With r²SCAN+D4, we obtain for rhombohedral CuI (R-3m) a formation energy of -0.2 eV per atom. Experiment gives CuI (marshite, F-43m) a formation enthalpy of -67.8 kJ/mol (298 K).
Calculations on NaSi2BO6 (P1, No. 1) with r2SCAN yield a formation energy of -2.8 eV per atom.
With r2SCAN, we obtain for ThPtP (thorium platinum phosphide) (P-6m2, No. 187) a formation energy of -1.5 eV per atom.
With r2SCAN, we obtain for Ti3Ba4Si3O16 (Cm, No. 8) a formation energy of -3.3 eV per atom.
With r2SCAN, we obtain for ZrIr3B2 (P6/mmm) a formation energy of -0.6 eV per atom.
With r²SCAN+rVV10, we obtain for Tl2I3Br (P21/m) a formation energy of -0.5 eV per atom.
Calculations on BaPd4P4 (I4/m) with r2SCAN yield a formation energy of -0.6 eV per atom.
Calculations on ThTcH4 (thorium technetium hydride) (P-6m2, No. 187) with r2SCAN yield a formation energy of -0.1 eV per atom.
With vdW-DF-cx, we obtain for GaSi6SCl (P3m1) a formation energy of -0.3 eV per atom.
With r2SCAN, we obtain for InZr2C MAX phase a formation energy of -0.8 eV per atom.
With PBE, we obtain for ordered Ba0.5Sr0.5Mg2 (P63mc, No. 186) a formation energy of -0.1 eV per atom.
Calculations on KSr3TaO6 (potassium strontium tantalum oxide) (R-3c, No. 167) with r2SCAN yield a formation energy of -3.0 eV per atom.
Calculations on Li2NiCuP2 (lithium nickel copper phosphide) (P-4m2, No. 115) with PBEsol yield a formation energy of -0.4 eV per atom.
With r²SCAN+rVV10, we obtain for KAgTe2 (potassium silver telluride) (P4/mbm, No. 127) a formation energy of -0.5 eV per atom.
Calculations on Cd2SnSe4 (cadmium tin selenide) (P-42m, No. 111) with r²SCAN+rVV10 yield a formation energy of -0.6 eV per atom.
Calculations on LiCaCd2 intermetallic (Fm-3m, No. 225) with PBEsol yield a formation energy of -0.2 eV per atom.
Calculations on DyRhBi intermetallic (Pnma, No. 62) with r2SCAN yield a formation energy of -0.8 eV per atom.
With r2SCAN, we obtain for TiTcH (titanium technetium hydride) (P4/mmm, No. 123) a formation energy of -0.3 eV per atom.
Calculations on Na2Pb5Sn intermetallic (P4/mmm, No. 123) with r²SCAN+rVV10 yield a formation energy of -0.1 eV per atom.
With HSE06, we obtain for elpasolite BiNaCs2F6 (Fm-3m, No. 225) a formation energy of -2.7 eV per atom.
With r²SCAN+rVV10, we obtain for TmAgS2 (thulium silver sulfide) (Pmma, No. 51) a formation energy of -1.4 eV per atom.
Calculations on NdPd2As2 (neodymium palladium arsenide) (I4/mmm, No. 139) with r²SCAN+rVV10 yield a formation energy of -0.9 eV per atom.
With PBEsol, we obtain for BaTl2Sb (barium thallium antimonide) (P4/mmm, No. 123) a formation energy of -0.5 eV per atom.
With r2SCAN, we obtain for NbSiSb (P4/nmm, No. 129) a formation energy of -0.5 eV per atom.
Calculations on ThTiCl8 (thorium titanium chloride) (C2, No. 5) with r²SCAN+rVV10 yield a formation energy of -2.2 eV per atom.
With r2SCAN, we obtain for KSrPd2H4 (potassium strontium palladium hydride) (P4/mmm, No. 123) a formation energy of -0.4 eV per atom.
Calculations on bismuthyl fluoride (BiOF) (Pnma, No. 62) with r2SCAN yield a formation energy of -1.9 eV per atom.
With r2SCAN, we obtain for strontium fluorotitanate (SrTiF6) (R-3, No. 148) a formation energy of -3.9 eV per atom.
Calculations on Al5Zr19N24 (aluminum zirconium nitride) (P3m1, No. 156) with r2SCAN yield a formation energy of -1.8 eV per atom.
Calculations on Sc4Ge3 (scandium germanide) (I-43d, No. 220) with r2SCAN yield a formation energy of -0.9 eV per atom.
Calculations on Si3P2 (C2/m) with r2SCAN yield a formation energy of -0.1 eV per atom.
Calculations on BiHg2F5 (Amm2) with optB86b-vdW yield a formation energy of -1.8 eV per atom.